First-principles data

When monoclinic Ga2 In2 S3 Se1 (space group #8) is calculated with SevenNet-0+D3(BJ) (machine-learned potential), the lowest optical phonon at the zone centre (negative if imaginary) is 32.83 cm⁻¹.
When orthorhombic Ni2 Sc2 Zn1 (space group #71) is calculated with SevenNet-l3i5 (machine-learned potential), the lowest optical phonon at the zone centre (negative if imaginary) is 63.43 cm⁻¹.
When cubic Cl6 Cs2 Mn1 Tl1 (space group #225) is calculated with DFT (PBEsol), the lowest optical phonon at the zone centre (negative if imaginary) is 29.05 cm⁻¹.
When trigonal C2 Sn2 Ta3 Ti1 (space group #156) is calculated with DFT (PBEsol), the lowest optical phonon at the zone centre (negative if imaginary) is 60.93 cm⁻¹.
When CaCoMnGe2 (space group I-4m2) is calculated with DFT (PBEsol), the lowest optical phonon at the zone centre (negative if imaginary) is 117.8 cm⁻¹.
We ran SevenNet-l3i5 (machine-learned potential) on trigonal Co4 Ta1 W1 (space group #164) and found that its lowest optical phonon at the zone centre (negative if imaginary) is 46.35 cm⁻¹.
When tetragonal Au1 Ni2 Pt3 (space group #123) is calculated with EAM (force field), the lowest optical phonon at the zone centre (negative if imaginary) is 52.36 cm⁻¹.
We ran SevenNet-0 (machine-learned potential) on CuZn2P2O8 (space group P-1) and found that its lowest optical phonon at the zone centre (negative if imaginary) is 97.47 cm⁻¹.
When tetragonal ordered Sr₁.₅Ca₀.₅Zn (space group #99) is calculated with DFT (PBEsol), the lowest optical phonon at the zone centre (negative if imaginary) is 38.82 cm⁻¹.
We ran PET-OMat-S (machine-learned potential) on Au4Cu (space group I4/m) and found that its lowest optical phonon at the zone centre (negative if imaginary) is 50.20 cm⁻¹.
When orthorhombic As1 Ni3 S1 (space group #26) is calculated with DFT (PBEsol), the lowest optical phonon at the zone centre (negative if imaginary) is 49.73 cm⁻¹.
When tetragonal ordered Zr₀.₅Ti₀.₅Fe (space group #123) is calculated with PET-OMat-S (machine-learned potential), the lowest optical phonon at the zone centre (negative if imaginary) is 120.7 cm⁻¹.
When tetragonal In2 Ir2 La1 (space group #139) is calculated with DFT (PBEsol), the lowest optical phonon at the zone centre (negative if imaginary) is 66.36 cm⁻¹.
When tetragonal Ga1 Mg1 Pd1 (space group #107) is calculated with DFT (PBEsol), the lowest optical phonon at the zone centre (negative if imaginary) is 142.9 cm⁻¹.
When Rh2B (space group Pnnm) is calculated with PET-MAD-S 1.6 (machine-learned potential) (remark: doubtful: it relaxed to a cell whose proportions differ from the given one's by over 8%), the lowest optical phonon at the zone centre (negative if imaginary) is 109.8 cm⁻¹.
We ran rVV10 on orthorhombic Cd1 Cl2 S1 Sn1 (space group #63) and found that its lowest optical phonon at the zone centre (negative if imaginary) is 38.71 cm⁻¹.
When orthorhombic Ge1 S1 Se1 Sn1 (space group #59) is calculated with PET-OMat-S (machine-learned potential), the lowest optical phonon at the zone centre (negative if imaginary) is -73.92 cm⁻¹.
We ran DFT (PBEsol) on orthorhombic Nb1 P1 Ta2 (space group #63) and found that its lowest optical phonon at the zone centre (negative if imaginary) is 83.08 cm⁻¹.
We ran PET-OMat-S (machine-learned potential) on orthorhombic Co5 Fe2 Si1 (space group #55) and found that its lowest optical phonon at the zone centre (negative if imaginary) is 79.58 cm⁻¹.
When hexagonal As1 K1 Rb2 (space group #194) is calculated with DFT (PBEsol), the lowest optical phonon at the zone centre (negative if imaginary) is 41.85 cm⁻¹.
When monoclinic As1 Ga3 In1 N3 (space group #8) is calculated with MACE-MPA-0 (machine-learned potential), the lowest optical phonon at the zone centre (negative if imaginary) is 83.75 cm⁻¹.
When KNaCd2Sb2 (space group P-3m1) is calculated with DFT (PBEsol), the lowest optical phonon at the zone centre (negative if imaginary) is 42.79 cm⁻¹.
When AuAg6Zn2 (space group C2/m) is calculated with DFT (PBEsol), the lowest optical phonon at the zone centre (negative if imaginary) is 47.80 cm⁻¹.
When YCuSi3 (space group P2/m) is calculated with PET-MAD-S 1.6 (machine-learned potential), the lowest optical phonon at the zone centre (negative if imaginary) is 93.96 cm⁻¹.